CuRu₄Ti₅ (110) surface (P4/m), 14.4 Å thin film / PBEsol / density of states within about 0.2 eV of the Fermi energy: 0.744 states/eV per atom
CaCu₂Mg₂ (110) surface (Cmc2₁), 8.1 Å thin film / HLE17 / density of states within about 0.2 eV of the Fermi energy: 0.538 states/eV per atom
Pt₂Th (I4/mmm) / PBEsol / density of states within about 0.2 eV of the Fermi energy: 0.319 states/eV per atom
TiZn₃Zr₂ (P4/mmm) / PBEsol / density of states within about 0.2 eV of the Fermi energy: 0.330 states/eV per atom / G_Hill: 52.44 GPa / Hill-averaged Young's modulus: 137.4 GPa / elastic stiffness constant C11: 153.5 GPa / elastic stiffness constant C12: 100.6 GPa / elastic stiffness constant C13: 106.0 GPa
cobalt titanate (0001) surface (R-3), 18.4 Å thin film / PBEsol / density of states within about 0.2 eV of the Fermi energy: 0.687 states/eV per atom / spin polarisation of the electronic states near the Fermi level: -100 % / largest atomic spin magnetic moment: 2.537 μB
Ni₄P₂Ti (001) surface (P4₂/mnm), 8.8 Å thin film / r²SCAN+rVV10 / density of states within about 0.2 eV of the Fermi energy: 0.812 states/eV per atom
NbW4 (C2/m), (100) surface, 6.5 Å film / HSE06 / density of states within about 0.2 eV of the Fermi energy: 0.773 states/eV per atom
CrN₂W (11-20) surface (R3m), 8.5 Å thin film / r²SCAN+rVV10 (remark: not the ground state) / density of states within about 0.2 eV of the Fermi energy: 0.204 states/eV per atom / spin polarisation of the electronic states near the Fermi level: 57.96 % / largest atomic spin magnetic moment: 3.232 μB
V3Ru2Ga2 (R-3m) / TM / density of states within about 0.2 eV of the Fermi energy: 0.410 states/eV per atom
Al₂Ni₂PtRu (110) surface (P4mm), 7.9 Å thin film / r2SCAN / density of states within about 0.2 eV of the Fermi energy: 0.711 states/eV per atom
Mo₂Si₆W (Fmmm) / r²SCAN+SOC / density of states within about 0.2 eV of the Fermi energy: 0.067 states/eV per atom
Al₂CuNi₂ (11-20) surface (P3m1), 5.9 Å thin film / vdW-DF2 / density of states within about 0.2 eV of the Fermi energy: 0.558 states/eV per atom
Al₄Mo (100) surface (I4/m), 16.4 Å thin film / HISS / density of states within about 0.2 eV of the Fermi energy: 0.307 states/eV per atom
MoW (010) surface (Amm2), 8.9 Å thin film / PBEsol (remark: doubtful) / density of states within about 0.2 eV of the Fermi energy: 0.852 states/eV per atom
HfMgPt₂Sr (100) surface (I-4m2), 6.5 Å thin film / PBEsol / density of states within about 0.2 eV of the Fermi energy: 0.514 states/eV per atom
CrFe₃Sb₄ (10-10) surface (P-3m1), 3.4 Å thin film / HSEsol / density of states within about 0.2 eV of the Fermi energy: 0.221 states/eV per atom / spin polarisation of the electronic states near the Fermi level: -14.73 % / largest atomic spin magnetic moment: 3.995 μB
NbP₃Ta₂, (10-10) thin film, t_film ≈ 10 Å, surface ∥ parent {11-20}_hex / HSE06 / density of states within about 0.2 eV of the Fermi energy: 0.241 states/eV per atom
Fe₃MnNi₃Pt (110) surface (P4mm), 3.7 Å thin film / PBEsol / density of states within about 0.2 eV of the Fermi energy: 1.034 states/eV per atom / largest atomic spin magnetic moment: 3.684 μB
CrIr₅V₄ (110) surface (P4/mmm), 7.6 Å thin film / r²SCAN+rVV10 / density of states within about 0.2 eV of the Fermi energy: 1.147 states/eV per atom
BaSb₂Zn₂ (100) surface (P4/nmm), 7.6 Å thin film / PBEsol / density of states within about 0.2 eV of the Fermi energy: 0.459 states/eV per atom
MnAuAg (I4mm), (110) surface, 11.8 Å film / HSE06 (remark: doubtful) / density of states within about 0.2 eV of the Fermi energy: 0.317 states/eV per atom
CaMnNiP2 (I-4m2) / LDA / density of states within about 0.2 eV of the Fermi energy: 0.592 states/eV per atom / G_Hill: 85.61 GPa / Hill-averaged Young's modulus: 205.2 GPa / elastic stiffness constant C11: 278.2 GPa / elastic stiffness constant C12: 88.70 GPa / elastic stiffness constant C13: 73.46 GPa
Ta3Mo (C2/m) / HSE06 / density of states within about 0.2 eV of the Fermi energy: 0.797 states/eV per atom
C49 zirconium disilicide (100) surface, 3.7 Å thin film / SCAN+rVV10 (remark: doubtful) / density of states within about 0.2 eV of the Fermi energy: 0.717 states/eV per atom